| Crystal | Space group | Case | Method | Remark | Isotropic ¹⁷O hyperfine constant A_iso [MHz] | A_dip(¹⁷O) (A∥ = A_iso + 2A_dip) [MHz] | ¹⁷O CQ [MHz] | η_EFG | Atomic spin population (Voronoi partitioning) [electrons] | Atomic s spin population ρs (PAW sphere) [electrons] |
|---|---|---|---|---|---|---|---|---|---|---|
| monoclinic hafnium(IV) oxide | P2_1/c | interstitial ruthenium atom, charge -1, spin 1/2, about C1 symmetry, nucleus: O with 3 Hf at 2.06 to 2.14 Å, 2.83 Å from the atom with the most spin | hybrid DFT (HSE06) | this charge is never the stable one | -12.9 | -3.32 | 1.09 | 0.53 | 0.030 | 0.002 |